{"formula": "trigonal EuCdZnP2", "sg": "P3m1", "case": "+3% biaxial strain in the (11-20) plane, other dimensions held", "xc": "PW91", "magnetization M [μB/atom]": 1.40}